Calculated properties

Y3Cu2Al (P4/mmm) | PBEsol | second-order elastic constant C33: 107.4 GPa | second-order elastic constant C44: 42.41 GPa | ν_H: 0.291 | longitudinal wave speed c_L in a polycrystal: 4.675 km s⁻¹ | S-wave velocity of the polycrystalline material: 2.538 km s⁻¹ | Debye temperature derived from elastic moduli: 305.6 K